DFT results

We ran r²SCAN on GaHfHO3 (space group Pbca) and found that its volume is 13 Å³/atom.
When Ag2AuF6 (space group P42/m) is calculated with r²SCAN, the volume is 17 Å³/atom.